- Na5O2Cl [No. 160]: DFT-HSE06 theoretical band-gap energy 2.59 eV